DFT results

| Formula | Case | Method | Remark | IR intensity per cell from the dynamic dipole normal to the surface [km/mol] |
|---|---|---|---|---|
| bare Si(001)-2×1 | band of the Si-Si stretch of SiH2 bonded to two Si (mixed with the motion of the slab's own bonds; Si-Si stretch of SiH2 bonded to Si; one mode per cell) at the reacting site after the step Si2H6(g) → Si2H5* + H* (at the two atoms of one dimer (bare Si and bare Si)), cell area 2.4 nm² | r2SCAN+rVV10 | not checked against measurements; this method's intensities are noisy on Si and Ge, and weak ones by twofold or more; the product may have lower forms | 0.1 |
| amorphous SiO2 with 4.1 OH per nm² | band of the rock of CH3 bonded to Si (the highest in wavenumber of 3 such; 2 modes per cell) at the reacting site after the step O-H* + SiMe3(NMe2) → O-SiMe2(NMe2)* + CH4, 1.5 nm² cell | rev-vdW-DF2 | not checked against measurements; one small patch, and a learned potential made the glass; the product may have lower forms | 28 |